crystal	case	method	remark	reaction energy of the ligand's uptake [eV]
fluorinated monoclinic HfO2(-111) surface at a F coverage of 18.3 nm⁻²	reaction Hf(CO)* + CO(g) → Hf(CO)2* at a top Hf atom (originally bonded to already come out onto the surface, 6.3 Å from its site, and has 6 F), on a reconstructed surface, cell area 1.31 nm²	ωB97M-V//r2SCAN+rVV10	not checked against measurements; a state may be metastable; the surface has many rebuilt forms, and lower ones may exist; the surface is metastable, as it has a lower form	-0.50